monoclinic PtPdGeSi (space group Cm, monoclinic) / PET-OMAD-S (machine-learned potential) / E_f -0.6 eV atom⁻¹
rhombohedral ordered Cd0.5Hg0.5S (space group R3m, rhombohedral) / GGA-PBE (remark: doubtful: it includes the strain energy of another functional's geometry) / E_f -0.4 eV atom⁻¹
orthorhombic ordered GeS0.5Se0.5 (space group Pmn21, orthorhombic) / LDA (remark: doubtful: it includes the strain energy of another functional's geometry) / E_f -0.2 eV atom⁻¹
Cd4Bi6ICl (space group C2) / GGA-PBE / E_f -0.2 eV atom⁻¹
tetragonal WMoC (space group I-4m2, tetragonal) / SevenNet-l3i5 (machine-learned potential) / E_f 0.0 eV atom⁻¹
rhombohedral ordered In0.5GaAl0.5Se3 (space group R3, rhombohedral) / r²SCAN (remark: doubtful: it includes the strain energy of another functional's geometry) / E_f -0.6 eV atom⁻¹
rock-salt rubidium bromide / GGA-PBE / E_f -1.8 eV atom⁻¹; vs lab value: formation enthalpy = -389.2 kJ/mol (298 K)
trigonal Co6Ag (space group P-3m1, trigonal) / LDA (remark: doubtful: it includes the strain energy of another functional's geometry) / E_f 0.2 eV atom⁻¹
rhombohedral Pb4PtO6 (space group R-3c, rhombohedral) / GGA-PBE (remark: doubtful: it includes the strain energy of another functional's geometry) / E_f -0.8 eV atom⁻¹
rhombohedral ordered InTe0.5Se0.5 (space group R3m, rhombohedral) / PBE+D3(BJ) / E_f -0.4 eV atom⁻¹
rhombohedral SbFeO3 (space group R3c, rhombohedral) / GGA-PBE / E_f -1.2 eV atom⁻¹
HfZrB2 (space group P4/mmm) / r²SCAN / E_f -0.5 eV atom⁻¹